First-principles data

## YAl3N4 (Cm), Gd on Y's site, an ordered alloy
DD-RSH-CAM results
remark: this charge state isn't settled
Gd–N nearest-neighbour bond length for charge +2: 2.16 Å
off-center displacement of Gd (charge state +2): 0.34 Å
Gd–N nearest-neighbour bond length for charge +1: 2.13 Å
off-center displacement of Gd (charge state +1): 0.14 Å
Gd–N nearest-neighbour bond length for charge 0: 2.15 Å
off-center displacement of Gd (charge state 0): 0.01 Å

## (111) face of silicon with one OH grafted onto each outermost silicon atom, band of the O-H stretch of OH bonded to Si (5 modes per cell) at the reacting site before the step O-H* + MoO2Cl2 → O-MoO2Cl* + HCl, 1.2 nm² supercell
r2SCAN+rVV10 results
remark: not checked against measurements; an idealized termination
infrared intensity per cell for polarization perpendicular to the surface: 79 km/mol

## CH3C(O)O adsorbed on the Rh(100) surface
optB88-vdW//rev-vdW-DF2 results
remark: the same calculation in rev-vdW-DF2 missed its lab check
formation energy (gas-phase references: CH4, H2O, H2): 1.16 eV

## α-gallium(III) nitride, Zn_Ga–Cd_Ga complex, ground-state configuration in each charge state
DD-r2SCAN results
remark: the pair may not be bound; its two charges lie on unlike sites or axes; not checked against measurements
double acceptor level (−2/−1) above E_v: 1.56 eV
dε(-1/-2)/dP, referenced to the VBM: 6 meV/GPa
pressure coefficient of E_C − ε(-1/-2): 32 meV/GPa

## zircon (ZrSiO4), H_i–F_O complex, charge -1, spin 1/2, about C1 symmetry, nucleus: Zr with 7 O at 2.19 to 2.35 Å and 1 F at 2.30 Å, with the most spin
r2SCAN on HSE06 geometries results
Voronoi atomic spin population ρ: 0.626 electrons

## amorphous multicomponent oxide with In, Ga and Zn cations in a mole ratio of 5:1:3, O atom (bonded to 2 In, 1 Ga and 1 Zn at 1.86 to 2.29 Å), quenched sample no. 6, free of defects
HSE06 on r2SCAN geometries results
remark: such values missed their lab check; a learned potential made the glass; the sign means little, as η is near 1
oxygen-17 quadrupolar coupling C_Q: -2.78 MHz

## amorphous indium-gallium oxide (1:2 In:Ga), O atom (bonded to 3 In and 1 Ga at 1.93 to 2.56 Å), quenched sample no. 5, free of defects
HSE06 on r2SCAN geometries results
remark: such values missed their lab check; a learned potential made the glass
oxygen-17 quadrupolar coupling C_Q: 3.60 MHz

## rutile-phase TiO2 containing 1 Sr and 2 Ta in place of Ti atoms per 16 formula units, most stable configuration found, fully relaxed cell, P1 symmetry, parent rutile axes a ≤ b, monodomain response at 0 K and fixed strain
r2SCAN+rVV10 with PBEsol's Born charges and ε∞ results
remark: this method missed its lab check; the rutile cell can't hold a distortion that may lower it; the cell is polar, so this may be a frozen ferroelectric's response; undoped rutile TiO2 comes out much too soft
minimum principal static relative permittivity: 117
median eigenvalue of the static permittivity tensor ε_s: 130
largest principal static dielectric constant: 184

## the gas-phase oxidative addition IrH(PF3)3 + NH3 → IrH2(NH2)(PF3)3
r2SCAN-D4//ωB97X-D3(BJ) results
remark: the same calculation in ωB97M-V missed its lab check on transition metals' reaction enthalpies; a species has a lower, rearranged form; strong spin-orbit coupling is left out; the path may end in a higher isomer of the product; a species is a high-lying triplet, not what would really form
ΔH_rxn at 298 K: 196.0 kJ mol⁻¹

## a Ga vacancy near the interface of SiO2 on the polar faces of GaN, 3.9 Å into the GaN from interface 2, the N face, (000-1), of GaN against SiO2, at a site bonded to 4 N
hybrid DFT (HSE06) results
remark: one site in one model; this method missed its lab check
(-1/-2) charge transition level above the VBM of amorphous SiO2: 2.84 eV
thermodynamic transition level (-1/-2), energy below the conduction band minimum of amorphous SiO2: 4.64 eV

## a-Si3N4 with 4.3 NH2/nm² and 4.3 NH/nm², etch step (*N)3Si(OH) + H2O(g) → (*N)2Si(OH)2 + *NH (H2O breaking the Si-N back bond), Si site with initial bond lengths Si-O 1.65 Å and Si-N 1.73, 1.78, 1.79 Å, breaking the 1.79 Å bond, 1.16 nm² cell
RPBE//r2SCAN+rVV10 results
remark: r2SCAN+rVV10 missed its lab check on barriers; its edge-sharing tetrahedra may be unusually reactive; one patch of a glass that a learned potential made; one site of one small amorphous model; the surface is metastable, as it has a lower form
activation energy from the adsorbed state: 1.14 eV
E(TS) − E(separated reactants): 0.82 eV
reverse barrier: 1.95 eV

## initially clean Mo(110) with 3.6 S atoms added per nm², recoil ejection of Mo from the surface, θ = 0° kick along the outward normal to Mo, anchored by 10 Mo-Mo and 1 Mo-S bonds, 1.68 Å below the highest atom, 0.84 nm² cell, 0 K
DFT (r2SCAN) results
remark: this method missed its lab check on differences between elements' cohesive energies
energy cost of removing a neutral molybdenum atom with all atomic positions fixed: 7.43 eV